* tetragonal Ni₄Pd₃Mn (space group I4/mmm): PET-OMat-S (machine-learned potential) VRH shear modulus G 71.74 GPa, Young's modulus (Voigt–Reuss–Hill average) 187.0 GPa, elastic stiffness coefficient c11 225.9 GPa, elastic stiffness coefficient c12 130.1 GPa, elastic stiffness coefficient c13 130.4 GPa, elastic stiffness coefficient c33 196.2 GPa